Computed values

| Crystal | Symmetry | Case | Method | Remark | Result |
|---|---|---|---|---|---|
| MgCd2Hg2Te5 | Imm2 | (010) surface, 9.2 Å film | HSE12s | - | calculated Eg^dir 1.854 eV |
| BaSi4O9 | #188 | B(Si) center (6-fold site), 1 in 8 | GAM | doubtful: it includes the strain energy of another functional's geometry | energy of substitution 4.9 eV |
| Cu4Zn8Sn | #12 | - | HISS | - | density of states N(E) averaged over approximately EF ± 0.4 eV 0.239 states/eV per atom |
| CuO2Br | #166 | - | GGA-PBEsol | - | a-axis lattice constant 3.148 angstrom; lattice parameter c 17.52 angstrom; ρ_calc 5.810 g/cm³; mean nearest-neighbor separation 1.995 angstrom; minimum interatomic distance 1.977 angstrom |
| HfVGa | #129 | (100) face, 9.2 Å film | HSE06 | - | work function Φ 3.9 eV |
| La2Ni3Pd3Au | #8 | - | HSE06 | - | calculated energy band gap 0.0 eV |
| potassium uranate | #139 | Np(U) center, 1 in 5 | r²SCAN | - | calculated energy separation between the highest filled and lowest empty states 1.758 eV |
| Sr2SbBr | - | (001)-oriented slab, about 10 Å thick ({100} on the underlying cubic axes), with Bi for the outermost Sb | MS-B86bl | - | calculated Eg^dir 1.167 eV |
| Hf3Ti5Zn2 | #38 | - | BEEF-vdW | - | density of states N(E) averaged over approximately EF ± 0.4 eV 1.234 states/eV per atom |
| Cs2TlAs | Amm2 | (010) surface, 5.6 Å film | MACE-MPA-0 (machine-learned potential) | - | surface energy σ 0.1 J/m^2 |
| ZrAg4 | #71 | (001) face, 14.5 Å film | r²SCAN | - | density of states N(E) averaged over approximately EF ± 0.2 eV 0.445 states/eV per atom |
| hafnia | - | (100)-oriented slab, about 7 Å thick, with S for the outermost O | WC | - | work function Φ 4.2 eV |